| crystal | space group | case | theory | result |
|---|---|---|---|---|
| HfThO4 | No. 15 | - | DFT (r2SCAN) | density 9.68 g/cm³; energy above competing phases 52 meV/atom; cohesive energy 7.89 eV/atom |
| TcV2 | No. 65 | - | DFT (r2SCAN) | density 8.23 g/cm³; cohesive energy 5.52 eV/atom; states at Fermi level 0.551 per eV per atom |
| Ru12W13Mg4 | No. 217 | nonmagnetic calculation | DFT (r2SCAN) | density 13.75 g/cm³; cohesive energy 6.28 eV/atom; states at Fermi level 0.84 per eV per atom |
| IrScBa2O3 | No. 63 | - | DFT (r2SCAN) | density 7.05 g/cm³; energy above competing phases 128 meV/atom; cohesive energy 5.95 eV/atom; states at Fermi level 0.14 per eV per atom |
| Co2GeAs5 | No. 44 | nonmagnetic calculation | DFT (r2SCAN) | density 6.75 g/cm³; cohesive energy 3.62 eV/atom; states at Fermi level 0.215 per eV per atom |
| NiLa2Ca2O7 | No. 5 | - | DFT (r2SCAN) | density 5.68 g/cm³; energy above competing phases 11 meV/atom; cohesive energy 5.92 eV/atom |
| Hf3Al10Ga6Gd12O48 | No. 148 | - | DFT (r2SCAN) | density 6.78 g/cm³; energy above competing phases 44 meV/atom; cohesive energy 6.55 eV/atom |
| Al12AgO18 | No. 10 | - | DFT (r2SCAN) | density 3.53 g/cm³; cohesive energy 6.22 eV/atom; states at Fermi level 0.02 per eV per atom |